Calculated properties

Calculations on a strontium substitutional on magnesium (Sr_Mg) in spinel Mg₂GeO₄ (1/8 substitution) with mBEEF (remark: doubtful: it includes the strain energy of another functional's geometry) yield a substitution energy E_sub of 2.37 eV. With DFT-r2SCAN, we obtain for the (10-10) surface of La₂Rh₃Ge in No. 194 (9.7 Å thick layer) a calculated Eg of 0.00 eV.